DFT results

When a surface Ir atom (bonded to 9 Ir, and to C of the adsorbate; 0.1 Å above the adsorbate-free surface's top heavy atom) beside the adsorbed product of the step RuCp2 → Ru(C5H5)* + C5H5* on clean Ir(111) (coverage 0.98 × 10¹⁴ cm⁻²) is calculated with r2SCAN on r2SCAN+rVV10 geometries (remark: the product may have lower forms), the Bader charge on Ir in the ground state is 0.07 e and the Ir Bader charge (core-hole state, incl. hole charge) is -0.10 e.
When single iridium atom on free-standing graphene with a triple vacancy (at its adsorption site) is calculated with r2SCAN+rVV10, the net Bader charge of Ir is 0.72 e and the nearest-neighbour Ir–C distance is 1.98 Å.
We ran r2SCAN on Ir substituting for Cu at the (111) coherent twin boundary in copper in Fm-3m and found that its iridium Bader net charge at the nearest site to the fault plane is -0.67 e, its dNN(Ir), site closest to fault plane is 2.559 Å, its Bader charge on Ir in the bulk-like region far from the fault is -0.68 e, its nearest-neighbor distance of Ir far from the fault is 2.558 Å and its relaxation volume at a bulk-like site far from the fault plane is 3.8 Å³.
When an excess Ir atom in non-crystalline W₅₀Si₂₀N₃₀ (optimized from starting points in the largest free-volume pockets, avg. over sites) is calculated with r2SCAN (remark: a learned potential made the glass), the net Bader charge on Ir in the relaxed resting position is -1.25 e, the Bader volume of Ir at rest is 19.2 Å³, the magnetic moment of Ir at its equilibrium site is 0.0 μ_B and the equilibrium distance between Ir and the closest atom is 2.21 Å.
When an excess Ir atom in non-crystalline TiB₂ (optimized from starting points in the largest free-volume pockets, avg. over sites) is calculated with r2SCAN (remark: a learned potential made the glass), the Ir Bader charge in the transition state for the lowest-barrier migration hop is -0.90 e, the Ir Bader volume in the transition state for the lowest-barrier migration hop is 19.3 Å³, the Ir magmom at the transition state of the easiest hop is 0.0 μ_B and the first-neighbor distance of Ir at the saddle of the hop with the lowest activation energy is 2.06 Å.
We ran r2SCAN+rVV10 on one Ir atom adsorbed on a freestanding 1H-MoS₂ monolayer bearing one upper-surface V_S, at 6% biaxial tension (where the adatom comes to rest after approaching the upper face) and found that its net Bader charge of Ir is -0.42 e, its m_Hirshfeld(Ir) is 0.38 μ_B, its net spin magnetization is 1 μ_B and its nearest-neighbour Ir–Mo distance is 2.48 Å.
When lone Ir atom on a substrate-free pristine 1H-MoSe₂ single layer (at its adsorption site) is calculated with r2SCAN+rVV10, the net Bader charge of Ir is -0.07 e, the m_Hirshfeld(Ir) is 0.56 μ_B, the net spin magnetization is 1 μ_B, the nearest-neighbour Ir–Se distance is 2.33 Å and the nearest-neighbour Ir–Mo distance is 2.71 Å.
We ran r2SCAN on an extra Ir atom in amorphous Ru50Ta50 (relaxed from the largest voids, mean over sites) (remark: a learned potential made the glass) and found that its net Bader charge on Ir in the relaxed resting position is -1.28 e, its Bader volume of Ir at rest is 19.0 Å³, its magnetic moment of Ir at its equilibrium site is 0.0 μ_B and its equilibrium distance between Ir and the closest atom is 2.52 Å.
We ran r2SCAN on an excess Ir atom in non-crystalline Si₃N₄ (defect charge +1, energetically preferred site of each cell, arithmetic mean over cells) (remark: a learned potential made the glass; the guest binds to a flaw of the glass in some cells) and found that its net Bader charge of Ir is 0.10 e and its net spin magnetization is 0.5 μ_B.
We ran r2SCAN+rVV10 on single Ir atom on suspended single-layer 1H-WSe₂ with one V_Se in the top face (where the adatom comes to rest after approaching the upper face) and found that its net Bader charge of Ir is -0.56 e, its m_Hirshfeld(Ir) is 0.55 μ_B, its net spin magnetization is 1 μ_B and its nearest-neighbour Ir–W distance is 2.50 Å.
We ran r2SCAN on an excess Ir atom in non-crystalline TiSi (optimized from starting points in the largest free-volume pockets, avg. over sites) (remark: a learned potential made the glass) and found that its net Bader charge on Ir in the relaxed resting position is -2.21 e, its Bader volume of Ir at rest is 22.5 Å³, its magnetic moment of Ir at its equilibrium site is 0.0 μ_B and its equilibrium distance between Ir and the closest atom is 2.33 Å.
When single Ir atom on freestanding 1T-ZrS₂ monolayer with two S vacancies at nearest sites on opposite faces (at its adsorption site) is calculated with r2SCAN+rVV10, the net Bader charge of Ir is -1.12 e and the nearest-neighbour Ir–Zr distance is 2.52 Å.
When Ir substituting for Ni in amorphous Ni₆₀Nb₄₀ (average over sites) is calculated with r2SCAN (remark: a learned potential made the glass), the net Bader charge of Ir is -1.37 e, the volume of the Bader basin of Ir is 19.6 Å³, the Ir magnetic moment is 0.0 μ_B and the d_min(Ir–X), X = any neighbouring atom is 2.44 Å.
We ran r2SCAN+rVV10 on single Ir atom on suspended single-layer 1H-WS₂ with one V_S in the top face (where the adatom comes to rest after approaching the upper face) and found that its net Bader charge of Ir is -0.39 e, its m_Hirshfeld(Ir) is 0.74 μ_B, its net spin magnetization is 1 μ_B and its nearest-neighbour Ir–W distance is 2.51 Å.
When lone iridium atom on a free-standing one-layer 1T-HfS₂ membrane with one missing S atom in the top face (landing site for approach from below) is calculated with r2SCAN+rVV10, the net Bader charge of Ir is -0.59 e, the nearest-neighbour Ir–S distance is 2.31 Å and the nearest-neighbour Ir–Hf distance is 2.64 Å.
When an Ir dopant on a Si site (Ir_Si) in β-trisilicon tetranitride (charge +1, atom: Ir with 4 N at 1.84 to 1.98 Å, part of the defect) is calculated with r2SCAN, the ground-state Bader charge of Ir is 1.33 e.
We ran r2SCAN+rVV10 on one Ir atom on a perfect, vacancy-free 1T-PtS₂ ML sheet (freestanding) (at its adsorption site) and found that its net Bader charge of Ir is 0.27 e, its m_Hirshfeld(Ir) is 0.57 μ_B, its net spin magnetization is 1 μ_B, its nearest-neighbour Ir–S distance is 2.16 Å and its nearest-neighbour Ir–Pt distance is 2.54 Å.
We ran r2SCAN on an excess Ir atom in non-crystalline HfSiO₄ (charge state +1, averaged over cells) (remark: a learned potential made the glass) and found that its Q_Bader(Ir) at the initial minimum of the migration path is 0.52 e, its total spin moment at the initial state (IS) of the hop is 0 μ_B, its distance between Ir and the closest neighboring atom in the initial configuration for migration is 2.01 Å and its deformation energy of the glass, initial site of the hop is 4.16 eV.
We ran r2SCAN on an excess Ir atom in non-crystalline W₄N (optimized from starting points in the largest free-volume pockets, avg. over sites) (remark: a learned potential made the glass) and found that its Ir Bader charge in the transition state for the lowest-barrier migration hop is -1.13 e, its Ir Bader volume in the transition state for the lowest-barrier migration hop is 18.9 Å³, its Ir magmom at the transition state of the easiest hop is 0.0 μ_B and its first-neighbor distance of Ir at the saddle of the hop with the lowest activation energy is 2.31 Å.